- a-InGaZnO₄ (cooling rate 3 K/ps), Ga atom (with a share of the trapped electrons; neighbours O at 1.85, 1.91 and 1.95 Å; nearest metal Ga at 2.37 Å; 1.92 Å from the defect) at an O vacancy (charge 0; the missing O was bonded to 3 Ga; nearest metals Ga at 1.7 Å, Ga at 1.9 Å, Ga at 2.4 Å, Ga at 2.8 Å and Zn at 3.3 Å): r2SCAN (remark: such values missed their lab check; a learned potential made the glass) gallium-71 quadrupolar coupling C_Q -33.3 MHz, EFG asymmetry parameter η 0.24
- hydroxylated α-cristobalite SiO₂(101) (single silanols, 4.9 OH/nm²), C atom (in C4H10AlO4; bonded to 2 H, O and Al) of the adsorbed product of the step O-AlMe(OiPr)* + O3 → O-Al(OiPr)(CH2-OOOH)* (earlier: AlMe2(OiPr) monomer binds at O-H and loses Me as CH4), coverage 0.61 per nm²: r2SCAN+rVV10 (remark: the product may have lower forms) smallest bond length d(C–H) 1.09 Å, max. C-H bond distance 1.10 Å, carbon–oxygen bond length 1.48 Å, carbon–aluminum bond length 1.99 Å, vertical distance above the highest heavy atom of the adsorbate-free surface 2.3 Å